First-principles data

We ran PBEsol ΔSCF on r2SCAN geometries on the Si<sub>Zr</sub>-Y<sub>Zr</sub> complex in baddeleyite (ZrO<sub>2</sub>) (charge -1, atom: O with 1 Si at 1.64 Å, 1 Zr at 2.25 Å and 1 Y at 2.35 Å, 1.6 Å from the defect) (remark: such values missed their lab check) and found that its O 1s core-level shift relative to the same site in the perfect crystal is 0.44 eV and its O 1s core-level binding energy shift relative to the average over O sites in the perfect crystal is 0.22 eV.